| Crystal | Symmetry | Case | Theory | Remark | Result |
|---|---|---|---|---|---|
| tetragonal CaAl4 | I4/mmm, tetragonal | interstitial nitrogen | LAK + defect scattering theory | not checked against measurements | average residual resistivity per at.% over crystal directions, dilute limit 33.8 μΩ cm per at.% |
| substitutional nitrogen impurity (N_O) in amorphous In2O3 | - | charge 0, with N bonded to In at 2.09 Å, In at 2.10 Å, In at 2.23 Å, In at 2.35 Å | r2SCAN meta-GGA | a learned potential made the glass | Bader charge on that N atom -1.21 e |
| aqueous conversion of [La(C2H6O7P2)(H2O)6]⁺ (square antiprismatic, singlet, ligand bound by 2 phosphoryl O, protonated at alcohol O and phosphoryl O ×2) to [La(C2H6O7P2)(H2O)5]⁺ (capped octahedral, singlet, ligand bound by 2 phosphoryl O, protonated at alcohol O and phosphoryl O ×2) | - | balanced by liquid water; ligand, in any protonation state: 1-hydroxyethane-1,1-diphosphonate | LC-ωPBE-D3(BJ)/SMD//B3LYP-D4 with no outer waters | not checked against measurements | standard Gibbs energy change at 25 °C -4.2 kJ mol⁻¹ |
| GaN | - | arsenic substituting for nitrogen adjacent to phosphorus substituting for nitrogen, charge 0 | r2SCAN meta-GGA | - | 5-atom average of the N net atomic charge (Bader) at 4.3 Å from the defect center -1.61 e; Q_N (Bader, single atom at r = 4.9 Å from the defect centre) -1.61 e |
| freestanding Hf0.5Zr0.5O2 membrane with (111) faces and 5 cation layers, derived from the monoclinic P21/c polymorph | - | Hf and Zr in alternate planes, with 4 H2O taken up on each face per 49 Å² cell | r2SCAN+rVV10 | not checked against measurements; sensitive to the arrangement of H | magnitude of the vacuum-level offset between the two faces 0.12 eV; ionisation potential shift relative to the clean slab (measured from the bulk valence band maximum, averaged over the two faces) -0.93 eV |
| low-cristobalite SiO2 (101) facet terminated by single silanols at 4.9/nm² | - | C atom (in C10H18HfNO; bonded to 3 H and C; one of 2 alike) of the adsorbed product of the step O-Hf(C5H5)(NMe2)2* + iPrOH → O-Hf(C5H5)(NMe2)(OiPr)* + HNMe2 (earlier: HfCp(NMe2)3 binds at O-H and loses NMe2 as HNMe2), coverage 0.61 per nm² | HSE06 ΔSCF on r2SCAN+rVV10 geometries | its lab check passed, but had no case like this; the product may have lower forms | C 1s XPS binding energy referred to the vacuum level of the surface before adsorption and calibrated to a single measured peak 290.05 eV |
| single gas-phase pair of neutral Co and Mo atoms | - | lowest electronic state found, relative to the separate atoms | scalar-relativistic r2SCAN | not checked against measurements | interaction energy at a separation of 0.6 Å 995.3 eV; interaction energy at a separation of 0.7 Å 533.7 eV; interaction energy at a separation of 0.8 Å 296.4 eV |
| non-crystalline InGaZnO4 | - | O atom (bonded to 2 In and 2 Zn; 3.44 Å from the defect) at interstitial H (charge +1; as a hydroxyl; nearest metals Ga at 2.5 Å, Zn at 2.6 Å, Zn at 2.7 Å, In at 2.7 Å and Zn at 3.1 Å) | r2SCAN meta-GGA | such values missed their lab check; a learned potential made the glass | electric quadrupole coupling constant C_Q of the O-17 nucleus -1.60 MHz; ηQ 0.86 |
| initially bare Ni(110), after adsorbing 8.8 H per nm² | - | removal of one surface atom as Ni(g), 0.68 nm² cell | r2SCAN+rVV10 | not checked against measurements; an upper bound; its electronic state is in doubt | removal energy at the easiest site found, with any ligands taken from the surface 5.26 eV |
| Si–Ge bond oxidation by peracetic acid in water (Si(GeH3)3–GeH3 cluster model of SiGe) | - | 3 further explicit waters, etchant at 1 mol/L, one-step oxidation | PBE0-D3(BJ)/SMD//B3LYP-D4 | this method missed its lab check; ωB97M-V's barriers for Ge and SiGe are far above those from measured etch rates | overall free-energy barrier ΔG‡ (25 °C, largest climb from the reactants or any earlier minimum) 118.4 kJ mol⁻¹; log10 k (Eyring, per bond, k in s⁻¹, 25 °C, 1 M etchant) -7.9 |
| AlN (wurtzite), Zn content 16.7% and Si content 16.7% of cation sites | - | (0001) film at -2% biaxial strain, one quasi-random Al32Zn8Si8N48 cell | r2SCAN+rVV10 | not checked against measurements | static dielectric constant in the c-plane, strain-clamped 8.15; ε33^S (static) 9.39 |
| clean Cu(111) | - | reaction AlMe2(OiPr) → AlMe(OiPr)* + Me* (AlMe2(OiPr) = isopropoxodimethylaluminium), 0.88 nm² cell, gas at 10 Pa | transition-state theory on r2SCAN+rVV10 | this method missed its lab check on sticking probabilities; the product can fall back, so it assumes a further step that takes 1 s | lg(r_net / s⁻¹) per site, competing pathways excluded, T = 150 °C -1.2; lg(r_net / s⁻¹) per site, competing pathways excluded, T = 250 °C -1.2; lg(r_net / s⁻¹) per site, competing pathways excluded, T = 350 °C -2.8; lg(r_net / s⁻¹) per site, competing pathways excluded, T = 450 °C -4.4 |
| W_ad on bcc-W(321) | - | ideal cut | r2SCAN + transition-state theory with r2SCAN vibrations | this method missed its lab check; a lower path may exist | lg D_defect (D in cm²/s, 300 °C, ⊥ [-111]) -21.9; log10 of the surface diffusivity δD_s perpendicular to [-111] in cm³/s at 100 °C -51.2; log10 of the surface diffusivity δD_s perpendicular to [-111] in cm³/s at 300 °C -36.4; log10 of the surface diffusivity δD_s perpendicular to [-111] in cm³/s at 400 °C -32.3 |
| O interstitial near the Si(001) interface with Si4O5N2 | - | 0.8 Å into the Si from interface 2, bonded to 2 Si at charge 0, Fermi level at the VBM of Si, against O2 molecules | r2SCAN meta-GGA | one site in one model; not checked against measurements | formation energy, charge state 0 -4.06 eV |
| cubic Ir | Fm-3m, cubic | in biaxial tension in (100), equal strains in the plane, free along its normal | r2SCAN meta-GGA | - | true stress averaged over the two in-plane directions at ε_biax = 0.8% 5.27 GPa; true stress averaged over the two in-plane directions at ε_biax = 2% 12.5 GPa; true stress averaged over the two in-plane directions at ε_biax = 4% 22.4 GPa; true stress averaged over the two in-plane directions at ε_biax = 6% 30.0 GPa |
| CoSi2 | Fm-3m | slip by 1/2[1-10] on (110), between atomic planes 1.88 Å apart | r2SCAN meta-GGA | - | length of the slip vector, b 3.759 Å |
| Si3N4 (amorphous, 4.3 NH2 + 4.3 NH per nm²) | - | Ta atom (bonded to 5 Cl, and to N of the surface) of intact adsorbed TaCl5, coverage 0.86 per nm² | HSE06 ΔSCF on r2SCAN+rVV10 geometries | not checked against measurements; one small patch, and a learned potential made the glass; the surface is metastable, as it has a lower form; a bond of the surface opens; less sure, as electrons probably drifted into a level that the hole pulls down; less sure for a transition metal in a compound | Ta 4f7/2 binding energy shift relative to Ta bonded to 5 Cl in gas-phase TaCl5 -3.38 eV |
| amorphous 1:4:1 indium-gallium-zinc oxide | - | Ga atom (neighbours O at 1.82, 1.84 and 1.86 Å; nearest metal Ga at 2.94 Å; 1.88 Å from the defect) with the most spin in its sphere at an O vacancy (charge +1; the missing O was bonded to 1 In and 1 Ga; nearest metals Ga at 1.9 Å, In at 1.9 Å, Ga at 2.7 Å, Zn at 3.0 Å and Ga at 3.6 Å) | r2SCAN meta-GGA | not checked against measurements; a learned potential made the glass; this method's Ga and In couplings were 30 to 70% too small in two measured radicals; the isotropic part lacks core polarization; this form is never the stable one in HSE06 | isotropic ⁶⁹Ga hyperfine interaction A_iso 1297 MHz; gallium-69 principal hyperfine value of least magnitude 1234 MHz; intermediate-magnitude principal component of the gallium-69 hyperfine interaction 1236 MHz; principal ⁶⁹Ga hyperfine coupling constant of largest magnitude 1419 MHz |
| MgO | - | antimony substituting for magnesium, charge +3 | HSE06 hybrid DFT | - | isotropic on-site force constant of Sb 44.2 eV/Å² |
| trimethyl gallium adsorbed on the bare (110) facet of InP | - | coverage 0.68 per nm², reacted: split into GaC2H6 (on P) and CH3 (on In), 1 Ga-C bond opened | ωB97M-V//r2SCAN+rVV10 | the same calculation in r2SCAN+rVV10 missed its lab check; other products may be lower | reactive chemisorption energy, gas-phase reference (negative = exothermic) -1.44 eV |
| single Mo adatom on the Mo_0.75Ti_0.25 surface alloy on Mo(110) (alloyed in the top layer only) | - | - | r2SCAN+rVV10 | this method missed its lab check on metal adatoms; the added element's arrangement is assumed | Ead, free-atom reference (negative for exothermic adsorption) -4.819 eV |
| amorphous In-Ga-Zn oxide (In:Ga:Zn = 5:1:6) | - | Zn atom (with a share of the trapped electrons; neighbours O at 2.00, 2.24 and 2.26 Å; H at 1.67 Å; nearest metal Zn at 2.46 Å; 1.67 Å from the defect) at an O vacancy holding one H (charge -1; as H on metal; the missing O was bonded to 1 In and 3 Zn; nearest metals Zn at 1.6 Å, Zn at 1.8 Å, In at 2.0 Å, Zn at 2.2 Å and Zn at 3.1 Å) | r2SCAN meta-GGA | not checked against measurements; a learned potential made the glass; it may ionize in a larger cell; metals trap two of the electrons, and in HSE06 such forms are almost never as stable as charge +1; without the cell's charged background, about 0.2 eV higher per unit of positive charge; with the core hole its sign may differ | Zn 1s binding energy shift in the initial-state approximation, relative to the Zn mean in the pristine film 0.70 eV; initial-state ΔBE(Zn 1s) vs. the same atom without the defect 1.04 eV |
| the reaction CH4* → CH3* + H* on Ru(10-11) | - | - | harmonic transition-state theory on RPBE//rev-vdW-DF2 | - | log₁₀(k_−1/s⁻¹), reverse step, per site with θ = 1 for each reacting adsorbate, T = 300 °C 5.0; log10 of the fraction of gas-phase collisions with the surface that lead to reaction at 300 °C -8.5 |
| CH3C(CH2)CH3(ads) on Rh(111) | - | - | detailed balance with unit sticking on optB88-vdW//rev-vdW-DF2 | the same calculation in rev-vdW-DF2 missed its lab check on binding energies | log10(kd/s⁻¹) for desorption at 200 °C 4.3; log10(kd/s⁻¹) for desorption at 300 °C 6.5; log10(kd/s⁻¹) for desorption at 400 °C 8.1 |
| amorphous In-Ga-Zn oxide (In:Ga:Zn = 2:1:3) | - | O atom (neighbours Ga at 1.86 Å (which has 3 O), Ga at 1.88 Å (4 O), In at 2.13 Å (5 O), In at 2.49 Å (5 O); 3.24 Å from the defect) at an O vacancy holding one H (charge 0; as H on metal; the missing O was bonded to 1 In and 3 Zn; nearest metals Zn at 1.9 Å, Zn at 2.2 Å, In at 2.2 Å, Zn at 2.4 Å and Zn at 3.2 Å) | HSE06 on r2SCAN geometries | a learned potential made the glass; it may ionize in a larger cell; this form is never the stable one in HSE06 | l = 0 component of the spin population in the atom's PAW augmentation sphere 0.009 electrons; l = 1 projected spin population in the atom's PAW augmentation sphere 0.040 electrons |
| titanium-doped HfO2 in the polar Pca2_1 phase, Ti on 3.12% of cation sites | - | stress-free, one quasi-random Hf31TiO64 cell, single domain, axis 1 the long one and 3 along the polarization as counted from fluorite | DFT (PBEsol) | not checked against measurements | stiffness tensor element c44 90 GPa; stiffness tensor element c55 90 GPa; stiffness tensor element c66 132 GPa |
| gaseous BMe2(OCH2CF3) | - | name: dimethyl(2,2,2-trifluoroethoxy)borane | ωB97M-V without VV10//ωB97X-D3(BJ) | - | electric dipole moment 2.22 D |
| a-InGaZnO (In:Ga:Zn = 1:1:4) with one O atom replaced by N | - | at an O site originally bonded to Zn at 1.99 Å, Zn at 2.03 Å, Zn at 2.04 Å, Zn at 2.09 Å | HSE06 (relaxed in HSE06) | a learned potential made the glass; not checked against measurements, and a related check on crystals missed; one site in one model | energy change on filling the oxygen vacancy from ½N2 (charge 0 before and -1 after, Fermi level at the conduction band edge, negative if favourable) -0.28 eV; energy change on filling the oxygen vacancy from ½N2 (charge +2 before and -1 after, Fermi level at the conduction band edge, negative if favourable) -0.60 eV |
| the reaction HN(CH3)2* → CH3NHCH2* + H* on Co(0001) | - | - | rev-vdW-DF2 | this method missed its lab check | ETS − EIS, with the adsorbed reactant as initial state 0.85 eV; apparent activation barrier, referenced to the gas-phase reactant -0.25 eV |
| monoclinic HfO2 | P21/c | interstitial Ag, net spin 1 μB at charge 0 and 0 μB at charge -1 | r2SCAN meta-GGA | one charge is never the lowest (negative U); such barriers missed their lab check, and real ones can be far lower | classical thermal barrier for electron capture from the 1D configuration-coordinate model, starting charge state 0 0.01 eV; Eb (Marcus), electron capture, q = 0 0.03 eV |
| gas-phase dissociative electron attachment e⁻ + Ti(NMe2)(OH)3 → Ti(NMe2)(OH)2 + OH⁻ | - | - | PBE0-D3(BJ)//ωB97X-D3(BJ) | not checked against measurements | thermodynamic threshold energy at 0 K 2.88 eV |
| pristine NiAl (110) facet | - | Cl atom (bonded to Ni and 2 Al of the surface) of reacted SiH3Cl (split into SiH3 (on Ni) and Cl (on Al and Ni)), coverage 1.08 per nm² | r2SCAN on r2SCAN+rVV10 geometries | other products may be lower | Bader atomic charge q(Cl) in the electronic ground state -0.78 e; final-state partial charge on Cl from Bader analysis, including the charge of the core hole -0.16 e; extra electrons in the adsorbate's Bader volumes with the core hole relative to the ground state (overestimate of charge transfer) 0.42 |